Simulation summary

gas-phase dissociative electron attachment e⁻ + BF3(SMe2) → BF2(SMe2) + F⁻ | CCSD(T)//ωB97X-D3(BJ) (remark: not checked against measurements) | reaction threshold energy from thermochemistry at 0 K 3.88 eV
an N vacancy near the interface of Si2N2O on Si(001), 2.6 Å into the amorphous Si2N2O from interface 2, at a site bonded to 3 Si | HSE06 hybrid DFT (remark: one site in one model; the defect moves or rebonds away from this site; a lower state of another sort isn't counted; this method missed its lab check) | trap energy E_T − E_V for the +1/0 transition, referenced to the Si valence band 0.91 eV | CTL (+1/0) depth below the Si CBM 0.21 eV | ε(+1/0) − E_VBM, a-Si2N2O 2.60 eV | CTL (+1/0) depth below the a-Si2N2O CBM 2.41 eV